DFT results

| crystal | case | functional | average transverse effective charge Z*_T of Y [e] | average transverse effective charge Z*_T of Hf [e] | average transverse effective charge Z*_T of Zr [e] | average transverse effective charge Z*_T of O [e] | average transverse effective charge Z*_T of H [e] |
|---|---|---|---|---|---|---|---|
| tetragonal P42/nmc Hf0.5Zr0.5O2 co-doped with Y on 6.25% of cation sites and H on 3.12% of anion sites | stress-free, one quasi-random Hf15Zr15Y2O62H2 cell | r2SCAN+rVV10 | 3.93 | 5.29 | 5.37 | -2.67 | -0.96 |